Within r²SCAN+rVV10, the reaction SiCl3CH3(g) → SiCl2CH3* + Cl* (dissociative adsorption) at two neighbouring atoms of a step's edge (bare Si and bare Si) on otherwise H-covered 4H-SiC(000-1) with bilayer steps (2.62 nm² cell) (remark: a structure isn't fully relaxed; its electronic state is in doubt) is found to have a zero-point correction to the transition-state energy (relative to the separated reactants) of -0.01 eV, a zero-point correction to the adsorption energy before reaction of 0.01 eV and a zero-point correction to the reaction energy (from the separated reactants to the product) of 0.06 eV.
Within scalar-relativistic r²SCAN, the He–Tl pair (neutral atoms, isolated) (lowest electronic state found, head-on collision, vs. center-of-mass energy) (remark: not checked against measurements; lacks spin-orbit coupling, which matters here) is found to have a distance of closest approach (at 1 eV) of 1.893 Å, a distance of closest approach (at 3 eV) of 1.582 Å, a distance of closest approach (at 10 eV) of 1.253 Å, a distance of closest approach (at 30 eV) of 0.977 Å and a distance of closest approach (at 100 eV) of 0.700 Å.
the H3PO4-aided Si-O hydrolysis step in aqueous etching of Sn silicate (cluster model Si(OH)3-OSn(OH)3) (3 additional explicit H₂O, etchant at 1 mol L⁻¹, associative reaction path) was studied in B3LYP-D4/C-PCM (remark: this method missed its lab check; the metal has fewer neighbors than in many solids, so may react far more easily than its film; the metal may hold too few waters; forms with a further bridge, which can be much lower, were left out), where its Gibbs energy rise at 25 °C (between the two points that set ωB97M-V's barrier) equals 72.8 kJ/mol.
Within hybrid DFT (HSE06), O vacancy with 2 added H atoms near the amorphous Al2O3/amorphous InGaZn4O7 interface (depth in a-InGaZn4O7 = 1.0 Å, relative to interface 1) (remark: one site in one model; the passivant doesn't stay bonded at the defect) is found to have a net spin moment (charge state +4) of 0.00 μB.
Within DFT (r2SCAN), polar Pca2₁ ZrO2 with cation-site fractions of 6.25% Al and 6.25% Ta (stress-free, single Zr28Al2Ta2O64 special quasirandom structure, collective polarization reversal through the nonpolar tetragonal intermediate) (remark: not checked against measurements) is found to have a switching barrier of 24.0 meV per formula unit, an energy of the reversed state relative to the start, with the dopants left in place of 3.1 meV per formula unit and a spontaneous polarization (half the charge switched along c) of 44.4 μC/cm².
Within HSE06-D3//r²SCAN+rVV10, HBr on α-cristobalite SiO2(101) with 4.9 single silanols per nm² (intact molecule, surface coverage 0.61 nm^-2) (remark: the same calculation in r2SCAN+rVV10 missed its lab check) is found to have an adsorption energy (negative if bound) of -0.42 eV.
Within DFT (r2SCAN), Y-doped wurtzite AlN with Y on 33.3% of cation sites ((0001) layer biaxially strained by -2%, one Al32Y16N48 quasirandom cell, no configurational averaging) (remark: not checked against measurements) is found to have a lattice constant a of 3.283 Å and a lattice constant c of 5.291 Å.
a slab model of the orthorhombic Pca21 HfO2 (011) surface (free-standing, 8 cation layers) (polar axis: c, surface substitution: O by NH, 3 per face, cell area: 37 Å²) was studied in r²SCAN+rVV10 (remark: not checked against measurements), where its mean cation Bader charge in cation layer 7 (counted from the polarization's positive face) equals 2.61 e and its mean cation Bader charge in cation layer 8 (counted from the polarization's positive face) equals 2.52 e.
The reaction O-H* + Mo(NtBu)2(NMe2)2 → O-Mo(NtBu)2(NMe2)* + HNMe2 (Mo(NtBu)2(NMe2)2 = bis(tert-butylimido)bis(dimethylamido)molybdenum) at a full inhibitor layer of aniline (bound by aniline + OH* → C6H6N* + H2O; 4.5 per nm²), less one molecule per cell, on amorphous Al2O3 with 7.2 OH per nm² (1.11 nm² cell, gas at 10 Pa) was studied in transition-state theory on r²SCAN+rVV10 (remark: not checked against measurements; crowded by its periodic images; from a constrained structure, not a true saddle; one patch of a glass that a learned potential made; the final products' energy is unknown; the slab has a lower form; with estimated vibrations), where its log10 of the net rate per site in s⁻¹, ignoring competing reactions (150 °C) equals -70.6, its log10 of the net rate per site in s⁻¹, ignoring competing reactions (250 °C) equals -58.2 and its log10 of the net rate per site in s⁻¹, ignoring competing reactions (350 °C) equals -49.8.
An H atom (neighbours In at 1.78 Å (which has 5 O), In at 1.94 Å (5 O); nearest O at 2.41 and 2.43 Å) at interstitial H (charge -1; as H on metal; nearest metals In at 1.8 Å, In at 2.0 Å, In at 2.9 Å, Zn at 3.0 Å and Zn at 3.0 Å) in a-In–Ga–Zn–O with cation ratio In:Ga:Zn = 1:1:2 was studied in LAK on r²SCAN geometries (remark: such values missed their lab check, which had only other elements; a learned potential made the glass; usually not the lowest form at this charge; includes a lasting rearrangement of the glass), where its quadrupole coupling C_Q of ²H equals 0.085 MHz and its field-gradient asymmetry η equals 0.01.
the gas-phase reaction ZrCl2(OH)2 → ZrCl2(OH) + OH was studied in a collision-limit estimate on ωB97M-V//PBE0-D3(BJ) (remark: not checked against measurements), where its log10 of an upper bound on the high-pressure rate constant in s⁻¹ (200 °C) equals -40.2, its log10 of an upper bound on the high-pressure rate constant in s⁻¹ (300 °C) equals -30.2 and its log10 of an upper bound on the high-pressure rate constant in s⁻¹ (400 °C) equals -23.2.
A C atom (bonded to 2 O and C, and to Si of the surface) of intact adsorbed EtCOOH on pristine C54 TiSi2(001) (surface concentration Γ = 0.64 nm⁻²) was studied in PBEsol ΔSCF on r²SCAN+rVV10 geometries (remark: not checked against measurements; the thin slab distorts; the surface is metastable, as it has a lower form; a bond of the surface opens), where its core-level C 1s binding-energy shift (relative to C bonded to 2 O and C in gaseous EtCOOH, after adding the adsorbate-free surface's work function) equals -3.76 eV.